Formula, Symmetry, Case, Functional, Remark, Result
gaseous In(NMe3), -, name: (trimethylamine)indium, ωB97M-V//ωB97X-D3(BJ), more diffuse functions might bind the anion more; the ion is at best metastable, indium 5p content of the orbital containing the added electron in the relaxed negative ion 98 %; r.m.s. radius of the attached electron's orbital in the geometry-optimised anion 3.0 Å
bare W(110), -, "reaction [CH2O]* + Mo(NtBu)2(NMe2)2 → NMe2* + [CH2O]Mo(NtBu)2(NMe2)* (Mo(NtBu)2(NMe2)2 = bis(tert-butylimido)bis(dimethylamido)molybdenum) at a full inhibitor layer of trimethoxy(propyl)silane (bound by Si(nPr)(OMe)3 → SiC5H13O2* + CH2O* + ½ H2; 2.0 per nm²), 1.48 nm² cell, gas at 10 Pa", transition-state theory on r²SCAN+rVV10, "not checked against measurements; an unconfirmed saddle; the product can fall back, so it assumes a further step that takes 1 s; with estimated vibrations", "log10 of the net rate per site in s⁻¹ at 150 °C, for this reaction in the absence of competing ones -31.3; log10 of the net rate per site in s⁻¹ at 250 °C, for this reaction in the absence of competing ones -29.1; log10 of the net rate per site in s⁻¹ at 350 °C, for this reaction in the absence of competing ones -27.5"
ZnO (space group P63mc) with 2.08% Ga occupancy of the Zn sites (8.8×10²⁰ Ga atoms per cm³), -, "periodic dopants in charge state q = 0, undoped lattice parameters from r2SCAN, w/o SOC", TASK on r²SCAN geometries, the same calculation in HSE06 missed its lab check, "absorption-edge blueshift of the pristine host in the rigid-band approximation (RBA) at equivalent electron doping 1.097 eV; m*_opt (undoped host, rigid bands, same electron concentration) 0.432 m0; unscreened intraband plasma energy ħω_p of the dopant-free host with the Fermi level rigidly shifted to the same electron density 1.68 eV"
corundum (Al₂O₃), -, "Mo-for-Al substitution, ground-state configuration in each charge state", DD-r²SCAN, the supercell may bias an open shell's anisotropy; not checked against measurements, "lowest eigenvalue of the elastic dipole tensor in charge state 0 (positive for lattice expansion) 14.6 eV; second-largest principal component of the elastic dipole tensor for charge state 0 (positive if the defect expands the lattice) 16.8 eV; highest principal component of the elastic dipole tensor, P_max (charge state 0, positive for expansion of the host) 16.8 eV"
Al(CH₃)₃I* + ScI₂* -> Al(CH₃)₂I* + Sc(CH₃)I₂* on Al/Sc-terminated Al₃Sc (111), -, -, harmonic transition-state theory on RPBE//rev-vdW-DF2, "the saddle is only one stage's, and another may be higher; DFT didn't follow the whole path", "log10 of the site-normalized backward rate constant in s⁻¹ at unit coverages, 300 °C 6.2"
gas-phase reaction GeH3(SiH3) → GeH2(SiH3) + H, -, -, a collision-limit estimate on r²SCAN-D4//PBE0-D3(BJ), not checked against measurements, "log10 k∞ (s⁻¹), upper bound, 200 °C -19.3; log10 k∞ (s⁻¹), upper bound, 300 °C -12.9; log10 k∞ (s⁻¹), upper bound, 400 °C -8.4"
monoclinic ZrO2, P21/c, "interstitial Zr, charge +3, spin 1/2, about C1 symmetry, nucleus: Zr with 7 O at 2.01 to 2.36 Å and 1 Zr at 2.57 Å, 2.57 Å from the atom with the most spin", PBEsol on HSE06 geometries, not checked against measurements, ⁹¹Zr nuclear quadrupole coupling constant (NQCC) 35.0 MHz
the reaction Al(C2H5)F2* → AlF2* + C2H5* on Al-terminated Al3Ta(110), -, -, r²SCAN+rVV10//rev-vdW-DF2, this method puts whole depositions too far uphill, reaction energy at infinite separation of the adsorbed species 0.94 eV
wurtzite AlN, -, "B interstitial migration, path: the lowest for long-range travel within one plane, charge +3", r²SCAN, not checked against measurements, "activation energy for migration under hydrostatic strain, volume change -1.5% 1.144 eV; activation energy for migration under hydrostatic strain, volume change +1.5% 1.090 eV; migration energy at -2% biaxial strain in the (001) plane 1.357 eV; migration energy at +2% biaxial strain in the (001) plane 0.949 eV; migration energy at -1% strain under uniaxial stress along [100], most favorable orientation 1.102 eV; migration energy at +1% strain under uniaxial stress along [100], most favorable orientation 1.050 eV"
"OH-terminated α-cristobalite SiO₂(101), 4.9 single SiOH/nm²", -, "reaction Mg-O-H* + Hf(NMe2)4 → Mg-O-Hf(NMe2)3* + HNMe2 (next cycle's ligand exchange; following O-H* + MgCp2 → O-Mg(C5H5)* + CpH and then O-Mg(C5H5)* + H2O → O-Mg(OH)* + CpH; the grafted Mg is bonded to two O and one OH of the surface), A = 1.63 nm² per surface cell", RPBE//r²SCAN+rVV10, r2SCAN+rVV10 missed its lab check on barriers; a barrierless path may exist; a lower path may exist; the reference surface relaxed to a lower form, "transition-state energy relative to the separated reactants 0.13 eV; ΔE‡_rev (adsorbed products) 1.03 eV; overall activation energy, largest rise from any state to a later one, with desorption included 0.24 eV"
Al3Nb, I4/mmm, "Al-Nb divacancy, D022 structure", r²SCAN, not checked against measurements; uses lower magnetic states in which it wasn't relaxed, "binding energy Eb (Al vacancy and Nb vacancy, positive = bound) 0.32 eV"
monoclinic HfO₂, "P2₁/c, #14", "defect pair of a N-for-O substitution and a C-for-O substitution, charge 0, spin 1/2, on the O site with 4 Hf at a mean 2.20 Å and the O site with 3 Hf at a mean 2.08 Å, about C1 symmetry, nucleus: N with 1 C at 1.46 Å and 4 Hf at 2.09 to 2.55 Å, part of the defect, 1.46 Å from the atom with the most spin", PBEsol on HSE06 geometries, this charge is never the stable one, ¹⁴N isotropic hyperfine coupling constant 0.98 MHz; nitrogen-14 anisotropic hyperfine parameter (A∥ − a)/2 7.56 MHz; e²Qq/h (¹⁴N) 2.39 MHz; Voronoi atomic spin population ρ 0.162 electrons
reaction Mo(PhEt)2* → Mo(cyclo[C(CHCH3)CHCHCHCHCH])(PhEt)* + H* on Mo(110), -, PhEt: ethylbenzene, RPBE//rev-vdW-DF2, this method puts whole depositions too far uphill, reaction energy at infinite separation of the adsorbed species -2.18 eV
solution-phase reaction HF + In(OH)₂(NHIn(OH)₂(H₂O))(H₂O) → In(OH)₂(NH₂)(H₂O) + InF(OH)₂(H₂O) (H2O solvent), -, "1 mol dm⁻³ in pure water, undissociated forms, no explicit solvent", LC-ωPBE-D3(BJ)/SMD//B3LYP-D4, checked against only a few measurements; the continuum hydrates HF too weakly, Gibbs free energy change for the reaction at 25 °C -49.3 kJ/mol
gaseous AlMe2(NMe2), -, name: (dimethylamido)dimethylaluminium, r²SCAN-D4//ωB97X-D3(BJ), not checked against measurements, adiabatic ionization energy (AIE) 7.51 eV
amorphous In-Zn oxide (In:Zn = 1:3), -, "In atom (bonded to 6 O; 3.92 Å from the defect) at interstitial H (charge -1; as a hydroxyl; nearest metals Zn at 2.2 Å, Zn at 2.4 Å, Zn at 2.4 Å, Zn at 2.4 Å and Zn at 2.4 Å)", HSE06 on r²SCAN geometries, "such values missed their lab check, which had only other elements; a learned potential made the glass; it may ionize in a larger cell; metals trap two of the electrons, and in HSE06 such forms are almost never as stable as charge +1", C_Q(¹¹⁵In) 150 MHz